Ag2CdI4 (silver tetraiodocadmate) (space group I-42m) was studied in r²SCAN+rVV10 and r²SCAN, where its frequency of the strongest Raman-active phonon equals 120 cm^-1, its area percentage of the strongest Raman peak equals 29, its scattering efficiency of the strongest Raman line equals 410 ×10⁻⁹ per cm per sr, its differential Raman cross section per unit volume summed over all lines equals 1400 ×10⁻⁹ per cm per sr and its average ion-clamped dielectric constant equals 4.50.

O9 Pb3 Ti1 Zr2 (space group Cm) was studied in r2SCAN, where its frequency of the strongest Raman-active phonon equals 598 cm^-1, its area percentage of the strongest Raman peak equals 12, its scattering efficiency of the strongest Raman line equals 210 ×10⁻⁹ per cm per sr, its differential Raman cross section per unit volume summed over all lines equals 1800 ×10⁻⁹ per cm per sr and its average ion-clamped dielectric constant equals 5.65.